DFT results

Compound; Case; Theory; Remark; Solute segregation energy from its most stable site in bulk Cu to the most favourable segregation site (negative for exothermic segregation) [eV]
Ta at the Σ3 (112)[1-10] symmetric tilt grain boundary in fcc Cu; 1.6 solute atoms per nm²; RPBE; the same calculation in r2SCAN missed its lab check; -0.23